* Rh5Pt2 in I4/mmm, tetragonal: PBEsol density of states within about 0.2 eV of the Fermi energy 1.448 states/eV per atom, Hill shear modulus 140.5 GPa, Young's modulus (Voigt–Reuss–Hill average) 363.5 GPa, elastic modulus C11 523.3 GPa, elastic modulus C12 146.4 GPa, elastic modulus C13 216.8 GPa
* Ag2In3 in P4/mbm, (100) surface, 3.7 Å film: mBEEF (remark: doubtful: it includes the strain energy of another functional's geometry) surface energy γ 0.50 J/m^2
* Fe5CoNi4, film, in (110) orientation,, ~8 Å thick ({310} of the parent tetragonal lattice): HSE06 (remark: doubtful: the cells may be in different spin or electronic states, so their differences needn't come from the stated change) density of states within about 0.2 eV of the Fermi energy 0.284 states/eV per atom, spin polarization P close to the Fermi level -32.18 %
* Ce2CoIr3B4C2 in C222: r2SCAN volumetric mass density 11.06 g/cm³, average nearest-neighbor distance 1.922 Å, lattice parameter along the a axis 5.354 Å, b-axis length 10.29 Å, c 5.356 Å, average nearest-neighbor distance around Ir (CN = 4) 2.179 Å
* Sc4Ru3Ga in R-3m, rhombohedral: PBEsol density of states within about 0.4 eV of the Fermi energy 0.478 states/eV per atom
* Ag8Ga in I4/mmm, tetragonal: SevenNet-l3i5 (machine-learned potential) volume per atom 17.9 Å³ per atom
* Rb4PbBr6 in R-3c, Se substituting for Br, 8.33% Se: HSE06 lattice parameter along the a axis 13.50 Å, c 16.71 Å, avg. dopant–NN distance 2.725 Å, volume change per atom -0.405 %
* Ga4As3Bi in P-43m, cubic, tin-on-bismuth substitution (SnBi), sublattice concentration 1/4: PBEsol calculated HOMO-LUMO gap 0.000 eV
* RuCo2Cu in P4/mmm: PBEsol+DMFT largest paramagnetic-state d-shell local moment at long times 0.814 μ_B, largest unscreened (instantaneous) d-shell local moment 1.647 μ_B
* VMo3Ge8 in Immm, orthorhombic: r2SCAN formation energy per atom -0.10 eV per atom
* Ti6Rh7Al16 in Fm-3m, cubic, germanium-on-aluminum substitution (GeAl) (9-fold site), sublattice concentration 1/16: LAK (remark: doubtful: it includes the strain energy of another functional's geometry) substitution energy E_sub 0.21 eV
* AgSnBi in F-43m, cubic, calcium-on-silver substitution (CaAg), sublattice concentration 1/8: LAK (remark: doubtful: it includes the strain energy of another functional's geometry) substitution energy E_sub -1.39 eV
* Nb3ReSe8, freestanding sheet: HSE06 density of states within about 0.4 eV of the Fermi energy 0.116 states/eV per atom, maximum local spin moment 0.443 μ_B
* Mg2NiGa3 (010) in Cmcm, orthorhombic, t_film = 12.7 Å: PBEsol electron work function 3.98 eV
* KRb3Cl8F4 in I4/mmm, tetragonal: HSE06 volume per atom 27.2 Å³ per atom
* Pt4NiAg in P4/mmm, (110) surface, 3.9 Å film: LDA density of states within about 0.2 eV of the Fermi energy 1.607 states/eV per atom, spin polarization P close to the Fermi level -17.17 %, maximum local spin moment 0.644 μ_B
* Hf3TiO8 in P-43m, cubic, fluorine-on-oxygen substitution (FO) (3-fold site), sublattice concentration 1/16: HSE06 (remark: doubtful: it includes the strain energy of another functional's geometry) substitution energy E_sub 1.05 eV
* CaIn2Ir4Ge4 in I-42m, tetragonal: PBEsol formation energy per atom -0.47 eV per atom
* CsAuSe2S (001) in C2/c, monoclinic, t_film = 14.1 Å: MS0 calculated VBM–CBM gap 2.07 eV
* Y3Rh3In2 in P63/mcm, neutral Y vacancy, 32-atom cell, from the pure elements: PBEsol formation energy 3.44 eV
* Sr2PbO4-type cadmium stannate, scandium-on-tin substitution (ScSn), sublattice concentration 1/4: TPSSh calculated widest band gap in the vicinity of the Fermi level 1.404 eV, calculated HOMO-LUMO gap 0.000 eV, total spin magnetic moment of the cell 1 μ_B, maximum local spin moment 0.153 μ_B
* Ti5Ru6Al in Immm, (001) surface, 19.3 Å film: HSE06 electron work function 4.50 eV
* InAu2SnBi (010) in C2/m, monoclinic, t_film = 6.7 Å: HSE06 calculated VBM–CBM gap 0.00 eV
* Cu4GaP10 in R3m, rhombohedral, neutral copper vacancy (VCu) (4-fold site), 30 atoms per supercell, pure elements as reference: LDA (remark: doubtful: it includes the strain energy of another functional's geometry) formation energy 2.10 eV